Relaxed structures from a DFT study of Mn on Al's site at the As core of the perfect 60° dislocation in AlAs (F-43m)

They can include metastable forms and reference structures, such as a clean host or a free molecule. Learned potentials proposed many of the starting structures, and made any amorphous part.

The defect in the dipole's cell (Al287As288Mn, charge +2, net moment 4 μB), relaxed in r2SCAN:
576
Lattice="18.933 -19.7561 -0.9002 22.6942 19.7561 0.4501 0 0 16.0645" pbc="T T T"
As 24.823 -0.433 -0.261
As 16.134 -3.762 0.044
As 23.027 -3.704 -0.013
Al 18.37 -2.88 -0.032
Al 25.337 -2.865 -0.009
As 20.888 -6.992 0.142
Al 23.196 -6.169 0.121
As 20.661 -16.874 0.205
Al 23.024 -16.027 0.203
As 23.199 -13.562 0.228
As 25.618 -10.269 0.218
Al 20.942 -9.456 0.208
As 27.973 -6.915 0.182
Al 16.294 -6.216 0.202
Al 30.312 -5.99 0.242
As 30.359 -3.425 0.151
Al 16.139 -16.066 0.262
As 16.294 -13.612 0.319
Al 18.593 -12.755 0.256
Al 25.551 -12.756 0.25
As 18.639 -10.295 0.255
Al 27.96 -9.432 0.258
As 14.068 -7.164 0.34
Al 14.095 -9.576 0.356
Al 32.903 -2.763 0.447
Mn 11.7 -2.743 0.447
As 11.786 -10.321 0.509
Al 9.481 -6.309 0.625
As 40.479 -0.443 0.608
Al 35.975 0.429 0.642
As 7.166 -7.038 0.721
As 33.581 -0.367 0.702
As 9.54 -3.904 0.795
As 36.525 2.849 0.779
Al 5.135 -2.859 0.856
Al 32.189 3.937 0.947
Al 34.488 7.023 0.896
As 5.695 -0.424 1.016
As 32.169 6.336 1.002
Al 1.212 0.448 1.052
Al 8.069 0.426 1.108
As 8.835 2.794 1.141
As 29.925 3.109 1.065
Al 29.856 10.295 1.1
Al 27.587 7.085 1.173
As 27.553 9.511 1.196
Al 11.335 3.507 1.33
As 11.324 6.031 1.264
As 25.332 6.19 1.297
Al 13.666 6.945 1.319
As 20.681 9.445 1.33
As 13.673 9.459 1.252
Al 16.024 10.279 1.315
Al 22.988 10.285 1.297
As 23.042 12.744 1.324
As 16.09 12.764 1.313
Al 25.345 13.6 1.278
Al 25.463 3.744 1.359
As 18.41 6.151 1.377
Al 20.723 6.984 1.362
Al 18.451 13.566 1.35
As 18.657 16.031 1.409
As 25.515 16.059 1.351
Al 21.032 16.879 1.413
As 16.248 2.836 1.46
As 23.219 2.861 1.464
Al 18.566 3.689 1.471
As 14.41 -0.52 1.576
Al 16.684 0.386 1.628
As 21.362 -0.436 1.731
As 28.262 -0.369 1.731
Al 23.628 0.425 1.71
As 19.527 -3.715 2.006
As 26.622 -3.653 2.042
Al 14.908 -2.96 1.992
Al 21.808 -2.875 1.968
Al 30.254 0.914 2.002
As 24.404 -6.973 2.145
Al 19.715 -6.172 2.144
Al 28.968 -2.764 2.092
Al 19.548 -16.037 2.222
Al 22.049 -12.738 2.238
As 22.108 -10.271 2.22
Al 24.435 -9.45 2.218
As 17.435 -7.018 2.219
Al 26.731 -6.133 2.169
As 12.786 -4.065 2.241
As 17.223 -16.912 2.259
As 19.725 -13.577 2.259
Al 15.198 -12.767 2.343
As 29.123 -10.311 2.286
Al 17.497 -9.472 2.268
As 31.484 -6.885 2.277
Al 12.897 -6.454 2.348
As 15.218 -10.331 2.374
Al 33.868 -6.136 2.416
Al 10.619 -9.556 2.531
As 34.037 -3.656 2.463
Al 36.474 -2.87 2.522
As 10.592 -7.149 2.593
As 37.031 -0.446 2.641
Al 39.406 0.415 2.626
Al 6.038 -6.235 2.745
As 11.287 -1.128 2.72
Al 32.658 0.691 2.749
Al 8.357 -3.115 2.765
Al 35.52 3.776 2.807
As 6.072 -3.8 2.851
As 33.228 3.059 2.929
As 35.593 6.202 2.886
As 8.929 -0.726 3.048
As 2.317 -0.412 3.046
Al 31.028 7.095 3.029
Al 4.691 0.45 3.068
As 5.242 2.879 3.105
Al 28.775 3.9 3.101
As 30.989 9.503 3.088
Al 7.659 3.66 3.151
As 7.781 6.141 3.167
As 28.737 6.309 3.163
Al 10.15 6.928 3.247
Al 12.511 10.342 3.241
Al 26.41 10.306 3.218
As 14.879 6.123 3.343
Al 24.175 7.006 3.31
As 17.193 9.443 3.329
As 24.125 9.455 3.296
Al 19.526 10.269 3.339
As 26.433 12.744 3.269
Al 21.925 13.576 3.344
As 12.636 2.728 3.373
As 26.606 2.903 3.369
Al 14.994 3.639 3.437
As 21.89 6.158 3.372
Al 17.217 6.967 3.374
As 19.595 12.735 3.354
As 22.136 16.036 3.41
Al 24.472 16.913 3.386
Al 13.126 0.289 3.516
As 19.766 2.859 3.499
Al 22.051 3.703 3.46
As 17.866 -0.44 3.694
Al 20.148 0.414 3.696
Al 27.046 0.493 3.694
As 24.82 -0.433 3.757
As 23.025 -3.704 4.005
Al 18.315 -2.876 3.974
Al 25.335 -2.865 4.009
Al 23.195 -6.168 4.138
As 16.058 -3.745 4.055
As 20.668 -16.875 4.22
Al 23.033 -16.034 4.22
As 23.203 -13.567 4.245
As 25.62 -10.274 4.237
Al 20.942 -9.454 4.225
As 20.887 -6.99 4.16
As 27.974 -6.917 4.2
Al 16.265 -6.197 4.215
As 30.359 -3.426 4.167
Al 11.624 -3.144 4.18
Al 16.137 -16.066 4.279
As 16.296 -13.614 4.337
Al 18.592 -12.752 4.273
Al 25.556 -12.763 4.271
As 18.638 -10.292 4.272
Al 27.961 -9.434 4.277
Al 30.312 -5.991 4.259
Al 14.075 -9.524 4.394
As 14.02 -7.094 4.395
As 11.778 -10.307 4.52
Al 32.901 -2.764 4.463
Al 9.461 -6.359 4.623
As 40.495 -0.442 4.622
As 7.145 -7.055 4.731
As 9.427 -3.954 4.731
As 33.577 -0.367 4.719
Al 35.969 0.43 4.657
As 36.523 2.849 4.796
Al 5.168 -2.846 4.897
Al 34.487 7.034 4.912
Al 32.189 3.941 4.963
As 32.169 6.342 5.016
As 5.827 -0.429 5.056
Al 1.238 0.443 5.062
Al 8.259 0.391 5.116
As 29.926 3.111 5.08
Al 29.846 10.283 5.116
As 8.868 2.796 5.163
Al 27.583 7.079 5.189
As 27.544 9.504 5.211
Al 11.359 3.518 5.337
As 11.333 6.04 5.275
As 25.328 6.186 5.313
Al 13.672 6.949 5.332
As 20.685 9.448 5.346
As 13.677 9.462 5.266
Al 16.027 10.281 5.33
Al 22.993 10.288 5.312
As 23.051 12.748 5.342
As 16.093 12.766 5.328
Al 25.356 13.606 5.297
Al 25.459 3.741 5.375
As 18.412 6.156 5.393
Al 20.725 6.987 5.377
Al 18.454 13.568 5.366
As 18.663 16.032 5.424
As 25.542 16.065 5.382
Al 21.04 16.881 5.428
As 16.25 2.852 5.473
As 23.215 2.859 5.48
Al 18.567 3.694 5.485
As 14.366 -0.504 5.595
As 21.346 -0.437 5.741
As 28.264 -0.368 5.746
Al 16.637 0.404 5.651
Al 23.616 0.422 5.723
As 19.502 -3.711 6.006
Al 14.895 -2.915 6.046
Al 21.789 -2.876 5.976
Al 30.253 0.917 6.022
As 26.623 -3.653 6.058
Al 28.968 -2.764 6.108
Al 19.547 -16.034 6.232
Al 22.048 -12.736 6.25
As 22.108 -10.27 6.234
Al 24.435 -9.448 6.232
As 17.421 -7.009 6.226
As 24.404 -6.972 6.16
Al 19.704 -6.168 6.155
Al 26.731 -6.133 6.186
As 17.222 -16.91 6.274
As 19.725 -13.575 6.273
As 29.125 -10.318 6.303
Al 17.493 -9.464 6.281
As 31.485 -6.887 6.293
As 12.693 -3.815 6.298
Al 15.195 -12.764 6.356
As 15.215 -10.327 6.382
Al 12.846 -6.255 6.383
Al 33.869 -6.136 6.431
Al 10.628 -9.532 6.546
As 34.036 -3.656 6.477
Al 36.474 -2.87 6.535
As 10.594 -7.12 6.609
Al 39.401 0.417 6.63
As 37.029 -0.445 6.652
Al 6.057 -6.219 6.766
Al 8.463 -3.096 6.811
Al 32.658 0.693 6.767
Al 35.519 3.779 6.821
As 6.153 -3.777 6.876
As 33.228 3.061 6.944
As 35.591 6.206 6.9
Al 31.032 7.104 7.045
As 9.102 -0.729 7.121
As 2.344 -0.413 7.054
Al 4.735 0.437 7.076
As 5.25 2.873 7.122
Al 28.777 3.903 7.117
As 30.997 9.515 7.103
Al 7.67 3.639 7.174
As 7.788 6.126 7.184
As 28.741 6.313 7.179
Al 26.415 10.313 7.236
Al 10.156 6.919 7.265
Al 24.177 7.009 7.326
As 17.198 9.452 7.345
As 24.129 9.46 7.312
Al 12.512 10.34 7.257
As 26.449 12.754 7.288
As 12.671 2.755 7.366
As 26.608 2.905 7.384
Al 15.005 3.666 7.447
As 14.889 6.143 7.36
As 21.891 6.16 7.388
Al 17.225 6.978 7.39
Al 19.53 10.273 7.355
As 19.599 12.739 7.37
Al 21.929 13.578 7.36
As 22.142 16.037 7.426
Al 24.478 16.915 7.404
As 19.765 2.862 7.515
Al 22.05 3.705 7.477
Al 13.178 0.312 7.563
As 17.855 -0.435 7.706
Al 20.14 0.416 7.71
Al 27.046 0.493 7.708
As 24.819 -0.433 7.767
As 23.018 -3.703 8.011
Al 18.32 -2.87 7.991
Al 25.33 -2.865 8.02
As 16.071 -3.738 8.073
As 20.665 -16.875 8.229
Al 23.029 -16.027 8.224
As 25.621 -10.272 8.248
Al 20.939 -9.452 8.238
As 20.881 -6.989 8.17
As 27.975 -6.917 8.215
Al 16.263 -6.191 8.231
Al 23.191 -6.167 8.15
As 30.359 -3.426 8.183
Al 16.136 -16.061 8.293
As 23.202 -13.562 8.255
Al 25.556 -12.76 8.277
Al 18.591 -12.75 8.286
As 18.635 -10.29 8.284
Al 27.963 -9.434 8.291
Al 30.313 -5.991 8.274
As 16.292 -13.606 8.353
Al 14.07 -9.507 8.389
As 14.009 -7.075 8.364
Al 11.636 -3.057 8.393
As 11.184 -0.666 8.445
As 11.778 -10.303 8.533
Al 32.902 -2.763 8.478
As 40.482 -0.444 8.623
Al 9.457 -6.383 8.653
As 33.581 -0.366 8.735
Al 35.972 0.432 8.671
As 7.141 -7.064 8.754
As 9.454 -3.988 8.788
As 36.523 2.852 8.811
Al 5.179 -2.85 8.912
Al 34.487 7.037 8.926
Al 1.216 0.447 9.048
Al 32.189 3.942 8.979
As 32.17 6.343 9.031
As 5.796 -0.436 9.106
Al 8.245 0.341 9.135
As 29.927 3.111 9.096
Al 29.845 10.276 9.133
As 8.864 2.759 9.188
Al 27.583 7.077 9.205
As 27.544 9.501 9.228
Al 11.353 3.483 9.328
As 11.334 6.019 9.293
As 25.329 6.186 9.329
Al 13.668 6.947 9.347
As 13.675 9.461 9.284
Al 16.025 10.281 9.346
Al 22.993 10.289 9.329
As 16.092 12.765 9.344
Al 25.358 13.603 9.312
Al 25.461 3.741 9.391
As 18.413 6.157 9.41
Al 20.726 6.988 9.394
As 20.685 9.449 9.362
As 23.053 12.748 9.358
Al 18.453 13.567 9.38
As 18.659 16.031 9.438
As 25.551 16.06 9.396
Al 21.034 16.879 9.437
As 16.249 2.85 9.49
As 23.217 2.86 9.496
Al 18.567 3.695 9.504
As 14.407 -0.514 9.672
As 21.354 -0.436 9.749
Al 16.672 0.403 9.694
Al 23.621 0.424 9.735
As 28.264 -0.368 9.76
As 19.516 -3.711 10.017
Al 21.799 -2.875 9.989
Al 30.255 0.916 10.038
As 26.621 -3.653 10.07
Al 14.942 -2.927 10.089
Al 28.967 -2.764 10.122
Al 19.548 -16.037 10.244
As 22.108 -10.27 10.246
Al 24.435 -9.448 10.245
As 17.421 -7.011 10.238
As 24.403 -6.972 10.172
Al 19.705 -6.169 10.169
Al 26.731 -6.133 10.199
As 17.224 -16.914 10.284
As 19.726 -13.577 10.285
Al 22.048 -12.736 10.262
As 29.124 -10.319 10.317
Al 17.491 -9.465 10.295
As 31.484 -6.888 10.31
Al 15.191 -12.747 10.369
As 15.204 -10.304 10.392
Al 12.882 -6.343 10.406
Al 33.867 -6.137 10.447
As 12.781 -3.928 10.353
As 34.035 -3.657 10.493
Al 36.471 -2.87 10.549
Al 10.629 -9.549 10.568
As 10.602 -7.141 10.634
Al 39.404 0.414 10.642
As 37.03 -0.447 10.666
Al 6.052 -6.235 10.788
Al 32.66 0.694 10.782
Al 35.52 3.782 10.838
As 6.141 -3.794 10.902
Al 8.453 -3.142 10.856
As 35.591 6.211 10.916
Al 4.619 0.463 11.045
As 33.228 3.063 10.96
As 2.268 -0.41 11.055
As 5.232 2.881 11.13
Al 28.778 3.901 11.133
Al 31.032 7.098 11.062
As 30.996 9.506 11.12
Al 7.656 3.653 11.17
As 7.78 6.135 11.192
As 28.74 6.309 11.195
As 8.977 -0.747 11.268
Al 10.153 6.916 11.272
Al 24.178 7.009 11.343
As 24.128 9.459 11.329
Al 12.51 10.339 11.272
Al 26.414 10.308 11.253
As 26.443 12.749 11.307
As 12.653 2.752 11.4
As 26.608 2.904 11.4
As 14.884 6.138 11.377
As 21.893 6.162 11.405
Al 17.223 6.975 11.406
As 17.195 9.449 11.361
Al 19.528 10.271 11.371
As 19.594 12.737 11.385
Al 21.924 13.576 11.373
As 22.131 16.035 11.437
Al 24.465 16.91 11.409
As 19.771 2.865 11.531
Al 15.008 3.662 11.467
Al 22.055 3.708 11.492
Al 13.27 0.363 11.645
As 17.901 -0.436 11.729
Al 20.173 0.422 11.728
Al 27.048 0.492 11.723
As 24.821 -0.433 11.782
As 23.025 -3.704 12.026
Al 18.359 -2.871 12.014
Al 25.335 -2.865 12.035
As 16.12 -3.751 12.097
As 20.66 -16.874 12.247
Al 23.022 -16.025 12.24
As 20.886 -6.992 12.182
As 27.973 -6.917 12.231
Al 23.195 -6.168 12.164
As 30.358 -3.426 12.198
Al 16.139 -16.068 12.303
As 23.199 -13.56 12.272
Al 18.594 -12.755 12.3
Al 25.552 -12.758 12.291
As 18.638 -10.295 12.295
As 25.618 -10.27 12.264
Al 20.942 -9.456 12.251
Al 27.961 -9.435 12.306
Al 16.275 -6.204 12.253
Al 30.312 -5.991 12.29
As 11.248 -0.91 12.307
As 16.296 -13.615 12.355
Al 14.074 -9.507 12.422
As 14.016 -7.073 12.425
Al 11.711 -3.318 12.453
Al 32.902 -2.763 12.494
As 11.781 -10.303 12.56
As 40.471 -0.443 12.646
Al 9.459 -6.422 12.683
As 33.582 -0.366 12.749
Al 35.976 0.429 12.687
As 7.137 -7.081 12.774
As 9.453 -4.03 12.83
As 36.525 2.849 12.824
Al 5.146 -2.866 12.923
Al 34.489 7.037 12.947
Al 32.19 3.943 12.997
As 5.608 -0.418 13.072
Al 7.941 0.43 13.126
Al 1.2 0.451 13.077
As 29.927 3.112 13.114
As 32.171 6.343 13.051
As 8.817 2.776 13.194
Al 27.582 7.073 13.222
As 27.541 9.495 13.246
Al 29.843 10.262 13.151
As 11.323 6.023 13.309
As 25.328 6.184 13.346
As 13.672 9.458 13.3
Al 22.991 10.287 13.345
Al 25.348 13.599 13.328
Al 11.333 3.494 13.359
Al 25.461 3.74 13.407
As 18.415 6.161 13.425
Al 13.665 6.943 13.364
Al 20.728 6.989 13.41
As 20.683 9.449 13.378
Al 16.023 10.278 13.362
As 23.045 12.746 13.374
As 16.089 12.763 13.36
Al 18.45 13.566 13.396
As 25.524 16.057 13.409
As 16.258 2.856 13.509
As 23.218 2.859 13.512
Al 18.576 3.701 13.519
As 18.653 16.03 13.453
Al 21.027 16.879 13.452
As 14.474 -0.506 13.689
Al 16.727 0.416 13.706
As 21.368 -0.437 13.772
As 28.264 -0.367 13.778
Al 23.631 0.425 13.754
As 19.536 -3.718 14.042
Al 21.814 -2.877 14.01
As 26.622 -3.652 14.088
Al 14.967 -2.945 14.088
Al 28.967 -2.763 14.139
Al 30.254 0.917 14.056
As 24.402 -6.972 14.19
Al 19.718 -6.176 14.185
Al 26.73 -6.132 14.216
As 17.221 -16.911 14.304
Al 19.547 -16.037 14.266
As 19.724 -13.577 14.304
Al 22.047 -12.737 14.282
As 22.106 -10.27 14.265
As 29.122 -10.317 14.334
Al 17.501 -9.477 14.311
Al 24.434 -9.449 14.262
As 17.439 -7.024 14.254
As 31.483 -6.888 14.326
Al 15.201 -12.778 14.378
As 15.226 -10.346 14.394
Al 12.892 -6.305 14.476
Al 33.867 -6.137 14.464
As 12.816 -3.879 14.522
As 34.036 -3.657 14.51
Al 10.636 -9.538 14.595
Al 36.473 -2.87 14.569
As 10.617 -7.128 14.671
As 37.031 -0.446 14.686
Al 39.404 0.415 14.669
Al 6.044 -6.239 14.802
As 11.123 -0.843 14.84
Al 32.66 0.69 14.797
As 6.132 -3.803 14.905
Al 8.442 -3.135 14.882
Al 35.521 3.774 14.853
As 35.594 6.2 14.931
As 33.229 3.058 14.976
As 8.75 -0.68 15.114
As 2.256 -0.41 15.088
Al 4.601 0.473 15.102
Al 31.034 7.103 15.081
As 31.003 9.513 15.14
As 5.224 2.886 15.151
Al 7.644 3.665 15.192
Al 28.778 3.904 15.15
As 7.775 6.144 15.212
As 28.742 6.313 15.212
Al 10.148 6.92 15.293
As 24.126 9.457 15.345
Al 12.509 10.339 15.289
Al 26.411 10.306 15.269
As 26.436 12.745 15.321
As 12.652 2.783 15.429
As 26.609 2.905 15.417
As 14.885 6.141 15.393
As 21.892 6.161 15.421
Al 17.223 6.976 15.423
Al 24.177 7.007 15.359
As 17.194 9.449 15.378
Al 19.526 10.27 15.387
As 19.591 12.736 15.402
Al 21.919 13.574 15.39
Al 24.447 16.911 15.426
As 19.771 2.862 15.548
Al 15.017 3.666 15.489
Al 22.055 3.707 15.509
As 22.119 16.034 15.453
Al 13.202 0.378 15.584
As 17.915 -0.445 15.744
Al 20.182 0.42 15.747
Al 27.049 0.494 15.742
